{"compound": "RhSn2", "space_group": "Fm-3m", "method": "vdW-DF-C09", "remark": "without LO-TO splitting", "highest optical phonon frequency at Γ [cm-1]": 164}